| Compound | Symmetry | System | Functional | Remark | Result |
|---|---|---|---|---|---|
| zinc-blende ZnSe | F-43m | Al on Zn's site, charge +1, no free-carrier scattering | PBEsol (partly with r2SCAN force constants) + T-matrix and Boltzmann transport | the same calculation in r2SCAN missed its lab check on dopants that give free carriers; the defect's scattering is probably a little low | threshold defect concentration (10% decrease in lattice thermal conductivity κ_lat, 300 K) 1.1e+20 per cm³ |
| rutile GeO2 | P42/mnm | H_i, charge state +1, free-carrier scattering neglected, directionally averaged | r2SCAN + T-matrix and Boltzmann transport | this method missed its lab check on dopants that give free carriers; the defect's scattering is probably a little low | threshold defect concentration (10% decrease in lattice thermal conductivity κ_lat, 300 K) 1.2e+20 per cm³ |
| 4H-SiC | - | W_C, 4H polytype, off-site W_C(h) resembling W_i next to V_C, charge state +3, 1 unpaired electron, phonon–free-carrier scattering excluded, averaged over directions | r2SCAN + T-matrix and Boltzmann transport | this method missed its lab check on dopants that give free carriers; the defect's scattering is probably a little low; leaves out scattering by the defect's spin or reorientation | threshold defect concentration (10% decrease in lattice thermal conductivity κ_lat, 300 K) 6.6e+17 per cm³; threshold defect concentration (50% decrease in lattice thermal conductivity κ_lat, 300 K) 1.2e+19 per cm³ |
| cubic BN | - | Fe_B, charge state -1, 4 unpaired electrons, free-carrier scattering neglected | r2SCAN + T-matrix and Boltzmann transport | this method missed its lab check on dopants that give free carriers; the defect's scattering is probably a little low; leaves out scattering by the defect's spin or reorientation | threshold defect concentration (10% decrease in lattice thermal conductivity κ_lat, 300 K) 3.4e+18 per cm³; threshold defect concentration (50% decrease in lattice thermal conductivity κ_lat, 300 K) 6e+19 per cm³ |